Compound	Space group	Functional	Result
NaGeSbO5	C2/c	r²SCAN	ε∞ 3.29; lattice contribution to the permittivity ε_latt 6.07; index of refraction 1.81; birefringence δ 0.057; below-gap reflectance 0.084; electronic polarizability 10.2 Å³ per formula unit
LaVN3	P1	HSE06	ε∞ 9.12; index of refraction 3.02; birefringence δ 0.316; below-gap reflectance 0.253; electronic polarizability 11.2 Å³ per formula unit